Simulation summary

Au deposited on strained Pd(100) (ε = −2%) at 318 K with a flux of 0.05 ML/s by DFT-PBE -> migration barrier over a descending step 0.483 eV
Ag/Pd(100) (T = 425 K, F = 100 ML/s) by DFT-PBE -> migration barrier over a descending step 0.468 eV